DFT results

| formula | case | theory | remark | result |
|---|---|---|---|---|
| the reaction MoH2Cp2* → MoH2(Cp)* + (Cp)* on Mo(110) precovered with 6.8 O per nm² | 1.75 nm² cell | harmonic transition-state theory on r²SCAN+rVV10//rev-vdW-DF2 | the same calculation in rev-vdW-DF2 missed its lab check on clean surfaces' barriers; may be too fast, as any rise to the separated fragments isn't counted | log10 of the forward rate constant in s⁻¹ (200 °C) 12.5; log10 of the forward rate constant in s⁻¹ (300 °C) 12.5; log10 of the forward rate constant in s⁻¹ (400 °C) 12.6; log10 of the reaction probability per collision from the gas (300 °C, if the layer doesn't block it) 0.0 |
| decomposition of surface-bound CH2CCCHCHC to surface-bound CHCCCHCHC and hydrogen adatom on Ir(211) | - | harmonic transition-state theory on r²SCAN+rVV10//rev-vdW-DF2 | the same calculation in rev-vdW-DF2 missed its lab check on barriers | log10 of the forward rate constant in s⁻¹ (200 °C) 6.6; log10 of the forward rate constant in s⁻¹ (300 °C) 7.9; log10 of the forward rate constant in s⁻¹ (400 °C) 8.8; log10 of the backward rate constant in s⁻¹ (300 °C, per site at unit coverages) 3.0 |
| reaction SiH2OCH(CH2N(CH3)2)(CH3)* → SiHOCH(CH2N(CH3)2)(CH3)* + H* on Ni/Si-terminated NiSi(010) (axes b < a < c) | - | harmonic transition-state theory on RPBE//rev-vdW-DF2 | further bonds break past the saddle | log10 of the forward rate constant in s⁻¹ (200 °C) 11.5; log10 of the forward rate constant in s⁻¹ (300 °C) 11.9; log10 of the forward rate constant in s⁻¹ (400 °C) 12.1; log10 of the backward rate constant in s⁻¹ (300 °C, per site at unit coverages) 6.6 |
| surface reaction N2H4(ads) → 2 NH2(ads) on Ru(0001) with 1.3 preadsorbed Cp ligands per nm² | surface cell area 1.59 nm² | harmonic transition-state theory on RPBE//rev-vdW-DF2 | - | log10 of the forward rate constant in s⁻¹ (200 °C) 9.0; log10 of the forward rate constant in s⁻¹ (300 °C) 9.7; log10 of the forward rate constant in s⁻¹ (400 °C) 10.2; log10 of the backward rate constant in s⁻¹ (300 °C, per site at unit coverages) -5.8 |